DFT results

ruthenium aluminum boride (RuAl2B6) (R-3m, rhombohedral) by DFT-LDA (remark: doubtful: it includes the strain energy of another functional's geometry) -> E_form -0.06 eV/atom
hafnium tin telluride (HfSnTe4) (Imma, orthorhombic) by PET-OMAD-S (machine-learned potential) -> volume per atom 31.2 A^3/atom
CdZnSiO4 (Pmma) by MACE-MPA-0+D3(BJ) (machine-learned potential) -> E_form -1.89 eV/atom
yttrium scandium aluminum nitride (YScAlN3) (Imm2, orthorhombic), biaxially strained by +2.4% in the (001) plane by mBJ (remark: doubtful) -> CBM effective mass 0.43 mₑ
Lu2MoN2O2 (P-6m2, hexagonal) by SCAN -> DOS near E_F (about ±0.2 eV) 0.177 states/eV per atom, maximum spin magnetic moment on a single atom 0.944 Bohr magnetons
V3B4 (Immm), -2% biaxial strain in the (010) plane by DFT-LDA -> DOS near E_F (about ±0.2 eV) 0.412 states/eV per atom
La-Mn-Ga compound La2MnGa10 (I4/mmm, tetragonal) by DFT (PBE) -> volume per atom 19.9 A^3/atom
TiCrCN (R3m, rhombohedral) by SevenNet-l3i5 (machine-learned potential) (remark: not the ground state) -> c11 174.2 GPa, c12 486.2 GPa, c13 180.3 GPa, c33 376.7 GPa, c44 -536.1 GPa